{"compound": "ThMn2Ge2", "space_group": "I4/mmm, #139", "system": "(001)-oriented surface", "method": "RPBE", "dissociative chemisorption energy of CH4 with fragments on neighbouring sites at the RPBE level [eV]": 0.07}
{"compound": "GdNiGe", "space_group": "Pnma, #62", "system": "(011)-oriented surface", "method": "RPBE", "dissociative chemisorption energy of CH4 with fragments on neighbouring sites at the RPBE level [eV]": -0.05}